Computed values

HfCoPt2(100) slab [I4/mmm], 5.8 Å film
functional: HSE06
work function: 4.56 eV

NbMoN(11-20) slab [P3m1], 7.7 Å film
functional: WC
work function: 3.51 eV

Zr2CuZn6, (0001) slab, about 11 Å thick (on the ordered crystal's own axes), with Hg for the outermost Zn
functional: WC
work function: 3.06 eV

Zr2W2C3 [R-3m], (11-20) surface, 4.7 Å film
functional: HSE12s
work function: 3.48 eV

ZrTa2(10-10) slab [P63/mmc], 4.8 Å film
functional: r2SCAN
work function: 3.82 eV

La2PtSe(11-20) slab [P63/mmc], 10.3 Å film
functional: rev-vdW-DF2
work function: 3.13 eV

Au3Ag4In2(001) slab [C2/m], 8.2 Å film
functional: r2SCAN
work function: 4.55 eV

ZrNb3C3(11-20) slab [R3m], 4.7 Å film
functional: r2SCAN
work function: 3.40 eV

V5Ge(010) slab [Cmmm], 6.1 Å film
functional: r2SCAN-L
work function: 4.93 eV

MgRh2Al(110) slab [P4/mmm], 6.4 Å film
functional: WC
work function: 4.31 eV

LaNiGa [P63/mmc], (11-20) surface, 4.3 Å film
functional: PBEsol
work function: 3.58 eV

WNi2Cu [P4/mmm], (110) surface, 5.6 Å film
functional: PBEsol
work function: 4.77 eV

Sc4Zr5(110) slab [I4/mmm], 6.7 Å film
functional: HISS
work function: 3.15 eV

Pd5Zn(10-10) slab [P-62m], 16.3 Å film
functional: r2SCAN
work function: 4.67 eV

Mg3RhPt2(10-10) slab [P-3m1], 3.8 Å film
functional: optB88-vdW
work function: 3.71 eV

Fe3Al2Ge(10-10) slab [P63/mmc], 12.6 Å film
functional: PBEsol
work function: 4.47 eV

YIr4Ge6 [I-42m], (100) surface, 9.9 Å film
functional: r2SCAN
work function: 4.67 eV

Rh6Zn5B(001) slab [Immm], 12.2 Å film
functional: HISS
work function: 4.64 eV

Te(111) slab [Pm-3m], 9.1 Å film
functional: MS2
work function: 4.59 eV
experimental value: Te (P3121): work function 5 eV (photoelectric)

La2Pd6In(10-11) slab [P-3m1], 15.5 Å film
functional: SG4
work function: 2.80 eV

Au3Cu2 [I4/mmm], (110) surface, 4.0 Å film
functional: BEEF-vdW
work function: 5.28 eV

Bi4Sb2SeTe8, neutral v_Bi (next to 2 Se and 4 Te) in a sheet, 30-atom cell
functional: r2SCAN+D3(BJ)-ATM
remark: doubtful: the cell, or its vacuum, may be too small for this result
work function: 5.43 eV

Pt7Ga2Sn [I4/mmm], (100) surface, 8.1 Å film
functional: HSE06
work function: 4.95 eV

VSn3SSe7 [Cm], free-standing 2D crystal, 2 layers
functional: LDA
remark: doubtful
work function: 5.77 eV

Ta6VFe [I4/mmm], (100) surface, 11.2 Å film
functional: HSE06
work function: 4.83 eV

Sb4SeTe5(100) slab [Imm2], 4.3 Å film
functional: SCAN+rVV10
work function: 4.19 eV

SrMgAu2Ge2 [P-3m1], (11-20) surface, 4.4 Å film
functional: r2SCAN+SOC
work function: 3.97 eV

Hf2TaAu(110) slab [P4/mmm], 7.1 Å film
functional: r2SCAN
work function: 4.23 eV

Co2PtPd(100) slab [P4/nmm], 6.6 Å film
functional: r2SCAN
work function: 4.68 eV

LaBi2Sb2 [Cmcm], (001) surface, 4.7 Å film
functional: HLE17
work function: 4.17 eV

TiSTe [R-3m], sheet, 1 layer
functional: rVV10
remark: doubtful
work function: 4.77 eV

MgIn6Sn2(10-10) slab [P-3m1], 9.0 Å film
functional: PBEsol
work function: 4.02 eV